{"compound": "Cs2AsBr5", "space_group": "I4mm", "system": "neutral Br vacancy (site 2 of 2), 32-atom cell", "method": "LDA", "net spin magnetization integrated over the cell [μ_B]": 1, "highest spin magnetic moment among all atomic sites [μ_B]": 0.876}
{"compound": "rhombohedral Sc₅Ti₃N₈", "space_group": "R3̄m, #166", "system": "neutral nitrogen vacancy (next to 3 Sc and 3 Ti), 32-atom supercell", "method": "r2SCAN", "mean outward displacement of first-shell atoms from the defect site [Å]": 0.070, "largest atomic shift in the host crystal [Å]": 0.091}
{"compound": "trigonal V₆Ge₂P", "space_group": "P31m, #157", "method": "LDA", "density of electronic states g(E) within roughly 0.4 eV on either side of the Fermi level [states/eV per atom]": 0.898}
{"compound": "rhombohedral LaBiAl₂O₆", "space_group": "R32, #155", "system": "lead-on-bismuth substitution, 1 in every 4 substituted", "method": "r2SCAN", "substitution energy E_sub [eV]": 1.0}
{"compound": "monoclinic Pd₈BiP₃", "space_group": "Cm, #8", "method": "PBEsol", "density of electronic states g(E) within roughly 0.4 eV on either side of the Fermi level [states/eV per atom]": 0.352}
{"compound": "orthorhombic Al₂O₃", "space_group": "Pbcn, #60", "system": "erbium-on-aluminum substitution, 1 in every 16 substituted", "method": "optB88-vdW+U+SOC", "remark": "doubtful", "net spin magnetization integrated over the cell [μ_B]": 2.872, "highest spin magnetic moment among all atomic sites [μ_B]": 2.839, "largest magnitude of the atomic orbital moment μL [μ_B]": 2.255}
{"compound": "monoclinic ZnInGeN₃", "space_group": "P2₁, #4", "system": "neutral zinc vacancy, 36-atom supercell", "method": "HSE06", "remark": "doubtful", "calculated largest gap near EF [eV]": 1.157}
{"compound": "tetragonal ordered Ta₂W₀.₅Mo₂.₅", "space_group": "P4/mmm, #123", "system": "(110) slab, 6.8 Å thin film", "method": "r2SCAN", "vacuum work function [eV]": 4.7}